Calculated properties

HISS predicts that Mg on Hf's site in monoclinic HfO2 [P21/c] (net spin 1 μB at charge +1 and 0 μB at charge 0) (remark: the same atoms are lower as another defect; such values missed their lab check) has a vertical emission energy if radiative (electron capture at charge +1) of 3.73 eV.
r²SCAN gives As on Si's site next to interstitial H in α-quartz SiO2 [P3221] (net spin 0 μB at charge +2 and 1 μB at charge +1) (remark: it has rearranged away from the named sites; one charge is never the lowest (negative U); the pair isn't bound at some charges; such energies were too low in their lab check) a vertical emission energy if radiative (electron capture at charge +2) of 1.75 eV and a vertical photoionization energy (hole release from charge +2) of 4.86 eV.
DD-r2SCAN gives Sb on Si's site next to interstitial N in diamond cubic Si [Fd-3m] (net spin 1 μB at charge +1 and 0 μB at charge 0) (remark: such values missed their lab check) a vertical emission energy if radiative (electron capture at charge +1) of 0.28 eV, a vertical photoionization energy (electron release from charge 0) of 1.14 eV and a vertical photoionization energy (hole release from charge +1) of 0.87 eV.
r²SCAN gives a Ni substitutional on Si (Ni_{Si}) in 4H-silicon carbide [P63mc, No. 186] (on the hexagonal site of Si, net spin 1 μB at charge +1 and 2 μB at charge 0) (remark: such energies were too low in their lab check) a vertical emission energy if radiative (electron capture at charge +1) of 2.04 eV, a vertical photoionization energy (electron release from charge 0) of 2.51 eV, a vertical emission energy if radiative (hole capture at charge 0) of 0.09 eV and a vertical photoionization energy (hole release from charge +1) of 0.56 eV.
HSE06 predicts that Pt on Si's site in β-Si3N4 [P63/m] (net spin 1 μB at charge -3 and 0 μB at charge -4) (remark: an unsure charge correction; such energies were too low in their lab check) has a vertical emission energy if radiative (electron capture at charge -3) of 0.31 eV, a vertical photoionization energy (electron release from charge -4) of 2.57 eV, a vertical emission energy if radiative (hole capture at charge -4) of 3.20 eV and a vertical photoionization energy (hole release from charge -3) of 5.46 eV.
DD-r2SCAN predicts that a K substitutional on Ga (K_{Ga}) in wurtzite gallium nitride [P63mc, No. 186] (net spin 2 μB at charge 0 and 1 μB at charge -1) (remark: the spin is unsure; such values missed their lab check) has a vertical emission energy if radiative (electron capture at charge 0) of 1.52 eV, a vertical photoionization energy (electron release from charge -1) of 2.87 eV, a vertical emission energy if radiative (hole capture at charge -1) of 0.82 eV and a vertical photoionization energy (hole release from charge 0) of 2.17 eV.